Within HSE06+D3(BJ), Al1 Se1 in P6$_3$mc, hexagonal is found to have a calculated widest gap near the Fermi level of 1.859 eV and a calculated gap between filled and empty levels of 1.859 eV.
Within r²SCAN, Fe substituting for Si in tetragonal SiS$_2$ (Fe doping level: 6.25%) (remark: doubtful) is found to have a calculated widest gap near the Fermi level of 1.479 eV.
Within r2SCAN+rVV10, the (010) surface of TlNi3O6 in C2/m (16.9 Å film) (remark: doubtful: it includes the strain energy of another functional's geometry) is found to have a surface energy of 1.10 J/m².
Within BEEF-vdW, the (100) surface of orthorhombic BeSiN2 in Pna21 (7.5 Å film) is found to have a calculated smallest direct gap of 2.558 eV.
A neutral vacancy on the O sublattice (site 1 of 4) in Li1 O8 Sb3 in P2$_1$/c, monoclinic (48-atom supercell, referenced to the pure elements) was studied in MACE-MPA-0 (machine-learned potential), where its formation energy equals 3.07 eV.
Within PBEsol, V2CGe in P63/mmc is found to have a volume of 11.5 Å³ per atom.
Within WC, Ba1 O6 Sn1 Sr1 Ti1 in F-43m, cubic is found to have a shear modulus (Hill average) of 105.5 GPa, a Young's modulus (Hill average) of 261.8 GPa, a highest zone-centre vibration of the computed cell of 785.0 cm⁻¹, a Poisson's ratio (Hill average) of 0.241, a longitudinal speed of sound in a polycrystal of 7.074 km/s and a transverse speed of sound in a polycrystal of 4.133 km/s.
Within r²SCAN, Si1 Ti3 in Pm-3n, cubic is found to have a lattice constant a of 4.985 Å.
Hf1 N3 Y2 in P-3m1, trigonal was studied in r²SCAN, where its density of states within about 0.4 eV of the Fermi level equals 0.181 states/eV per atom.
Within PBEsol+DMFT, Mn1 S4 Y2 in Cmc2$_1$, orthorhombic (remark: not the ground state) is found to have a largest lasting moment of a d shell in the paramagnet of 4.765 μB and a largest instantaneous moment of a d shell of 4.789 μB.
Within PBEsol, the (11-20) surface of ZrNb2MoN4 in P3m1 (6.0 Å film) is found to have a surface energy of 2.38 J/m².
Within HSE06, neutral Cr on the vanadium site in Cr3 V1 in P4/mmm, tetragonal (32-atom supercell, Cr-rich conditions) (remark: doubtful: it includes the strain energy of another functional's geometry) is found to have a formation energy of 4.10 eV.
Within SevenNet-l3i5 (machine-learned potential), CdSiSbAs in I212121 is found to have a shear modulus (Hill average) of 15.13 GPa, a Young's modulus (Hill average) of 40.86 GPa, a highest zone-centre vibration of the computed cell of 310.8 cm⁻¹, an energy of mixing from CdSiAs2 and CdSiSb2 in the I-42d structure of 33.66 meV/atom, a Poisson's ratio (Hill average) of 0.350 and a longitudinal speed of sound in a polycrystal of 3.620 km/s.
A neutral Sb-on-Mn antisite in Mn2Ni9Sb in P4/mmm (48-atom cell, from the pure elements) was studied in SevenNet-l3i5 (machine-learned potential), where its formation energy equals -0.19 eV.
Within PBEsol, Ni substituting for Fe (next to 8 Fe) in D03 Fe$_3$Ga (1 out of 24) is found to have a substitution energy of 0.26 eV.
The (001) surface of Ti2W2C3 in C2/m (10.3 Å film) was studied in PBEsol, where its density of states within about 0.2 eV of the Fermi level equals 0.520 states/eV per atom.